Simulation summary

Q: What does LAK give for interstitial O in the stack Ru(0001)/amorphous SiO<sub>2</sub>/Ru(0001), with 1.1 additional O/nm² (5.8 Å from the electrode surface plane at interface 1, inside amorphous SiO<sub>2</sub>, 10.5×10¹³ cm⁻²) (remark: one site in one model)?
A: The defect charge q for the Fermi level at that of the electrode is -1 e, the defect-induced gain in Bader electrons of the electrode is -0.54 and the net atomic charge of O from Bader analysis is -0.90 e.

Task: estimate the DFT-r2SCAN result for H interstitial in a monoclinic HfO<sub>2</sub>(010) stack sandwiched between TiN(001) electrodes, with 7.5 more O atoms per nm² (in monoclinic HfO<sub>2</sub>, 10.9 Å from the outermost electrode plane at interface 1, 9.4×10¹³ cm⁻²) (remark: one site in one model).
Answer: defect charge q for the Fermi level at that of the electrode 1 e, defect-induced gain in Bader electrons of the electrode 0.34, net atomic charge of H from Bader analysis 0.59 e and shortest interatomic distance from the H atom to a bonded neighbor, O 0.980 Å

Q: What does DFT-r2SCAN give for N_O in the TiN(001)/a-Ta<sub>2</sub>O<sub>5</sub>/TiN(001) stack with 5.2 excess O per nm² (in the a-Ta<sub>2</sub>O<sub>5</sub> dielectric, 9.9 Å from the terminating plane of the electrode at interface 1, first shell of 2 Ta, density per area 8.6×10¹³ cm⁻²) (remark: one site in one model)?
A: The defect charge q for the Fermi level at that of the electrode is -1 e, the defect-induced gain in Bader electrons of the electrode is -0.29, the net atomic charge of N from Bader analysis is -1.42 e and the shortest interatomic distance from the N atom to a bonded neighbor, Ta is 1.81 Å.

Task: estimate the LAK result for La-for-Hf substitution in the W(110)/a-HfO<sub>2</sub>/W(110) stack (excess O: 6.2 nm⁻²) (in the a-HfO<sub>2</sub> dielectric, 9.1 Å from the terminating plane of the electrode at interface 2, first shell of 7 O, density per area 8.8×10¹³ cm⁻²) (remark: one site in one model).
Answer: defect charge q for the Fermi level at that of the electrode -1 e, defect-induced gain in Bader electrons of the electrode -0.41 and net atomic charge of La from Bader analysis 2.17 e

Task: estimate the DFT-r2SCAN result for N on O's site in a stack of amorphous HfO2 between Ti3AlC(001) electrodes (8.8 Å from the electrode's outer plane at interface 1, in the amorphous HfO2, at a site bonded to 3 Hf, 7.2×10¹³ per cm²) (remark: one site in one model; the oxide holds a little charge at the Fermi level).
Answer: defect charge q for the Fermi level at that of the electrode -1 e

Q: What does LAK give for a vacancy on an O site in an W(110)/a-Al<sub>2</sub>O<sub>3</sub>/W(110) stack enriched by 6.2 O atoms per square nanometre (in the a-Al<sub>2</sub>O<sub>3</sub> dielectric, 7.5 Å from the terminating plane of the electrode at interface 1, first shell of 3 Al, density per area 8.8×10¹³ cm⁻²) (remark: one site in one model)?
A: The defect charge q for the Fermi level at that of the electrode is 2 e.

Task: estimate the DFT-HSE06 result for fluorine on oxygen's site in a stack of monoclinic ZrO<sub>2</sub>(010) sandwiched between TiN(001) electrodes with 5.5 more oxygen atoms per nm² (3-fold Zr-coordinated site in m-ZrO<sub>2</sub>, 7.3 Å from the electrode's outermost plane at interface 1, 9.2×10¹³ cm⁻²) (remark: one site in one model).
Answer: defect charge q for the Fermi level at that of the electrode 1 e, defect-induced gain in Bader electrons of the electrode 0.38, shortest interatomic distance from the F atom to a bonded neighbor, Zr 2.17 Å and net atomic charge of F from Bader analysis -0.82 e

Q: What does DFT-HSE06 give for the O vacancy in TaN(001)/a-HfO<sub>2</sub>/TaN(001) (in the a-HfO<sub>2</sub> dielectric, 5.7 Å from the terminating plane of the electrode at interface 2, first shell of 4 Hf, density per area 8.0×10¹³ cm⁻²) (remark: one site in one model)?
A: The defect charge q for the Fermi level at that of the electrode is 0.00 e, the defect-induced gain in Bader electrons of the electrode is 0.00 and the smallest Hf-Hf separation across the vacancy is 3.20 Å.

Q: What does LAK give for Mo on Al's site in a stack of amorphous Al2O3 between Mo(110) electrodes with 6.2 more O per nm² (in the a-Al<sub>2</sub>O<sub>3</sub> dielectric, 9.5 Å from the terminating plane of the electrode at interface 2, first shell of 4 O, density per area 8.9×10¹³ cm⁻²) (remark: one site in one model)?
A: The defect charge q for the Fermi level at that of the electrode is 0.00 e, the defect-induced gain in Bader electrons of the electrode is -0.01 and the net atomic charge of Mo from Bader analysis is 1.84 e.

Task: estimate the LAK result for the La-for-Hf substitution in a metal-insulator-metal structure of monoclinic HfO<sub>2</sub>(010) with Mo(110) contacts and 5.6 nm⁻² of excess O (7-fold O-coordinated site in m-HfO<sub>2</sub>, 5.3 Å from the electrode's outermost plane at interface 1, 9.4×10¹³ cm⁻²) (remark: one site in one model).
Answer: defect charge q for the Fermi level at that of the electrode -1 e, defect-induced gain in Bader electrons of the electrode -0.41 and net atomic charge of La from Bader analysis 2.17 e

Q: What does DFT-r2SCAN give for oxygen vacancy in a metal-insulator-metal structure with amorphous HfO<sub>2</sub> and Pt(111) electrodes (in the a-HfO<sub>2</sub> dielectric, 7.5 Å from the terminating plane of the electrode at interface 1, first shell of 4 Hf, density per area 9.9×10¹³ cm⁻²) (remark: one site in one model; the defect moves or rebonds away from this site; includes another atom's leaving its site)?
A: The defect charge q for the Fermi level at that of the electrode is 2 e, the defect-induced gain in Bader electrons of the electrode is 0.82 and the smallest Hf-Hf separation across the vacancy is 3.20 Å.

Task: estimate the DFT-r2SCAN result for a vacancy on an O site in an Mo(110)/a-SiO<sub>2</sub>/Mo(110) stack enriched by 1.8 O atoms per square nanometre (in the a-SiO<sub>2</sub> dielectric, 6.1 Å from the terminating plane of the electrode at interface 2, first shell of 2 Si, density per area 8.9×10¹³ cm⁻²) (remark: one site in one model).
Answer: defect charge q for the Fermi level at that of the electrode 0.00 e, defect-induced gain in Bader electrons of the electrode -0.03 and smallest Si-Si separation across the vacancy 2.33 Å

Q: What does DFT-HSE06 give for F on O's site in a stack of orthorhombic Hf0.5Zr0.5O2 between W(001) electrodes with 6.0 more O per nm² (7.5×10¹³ defects/cm² in orthorhombic Hf<sub>0.5</sub>Zr<sub>0.5</sub>O<sub>2</sub>, on sites bonded to 2 Hf and 1 Zr, 8.9 Å from the electrode's outermost atomic layer at interface 2) (remark: one site in one model)?
A: The defect charge q for the Fermi level at that of the electrode is 1 e, the defect-induced gain in Bader electrons of the electrode is 0.39, the shortest interatomic distance from the F atom to a bonded neighbor, Hf is 2.15 Å and the net atomic charge of F from Bader analysis is -0.83 e.

Task: estimate the DFT-r2SCAN result for N at the position of one O atom in amorphous HfO<sub>2</sub> between Ru(0001) electrodes (in the a-HfO<sub>2</sub> dielectric, 9.3 Å from the terminating plane of the electrode at interface 1, first shell of 3 Hf, density per area 10.5×10¹³ cm⁻²) (remark: one site in one model).
Answer: defect charge q for the Fermi level at that of the electrode -1 e, defect-induced gain in Bader electrons of the electrode -0.40, net atomic charge of N from Bader analysis -1.67 e and shortest interatomic distance from the N atom to a bonded neighbor, Hf 1.97 Å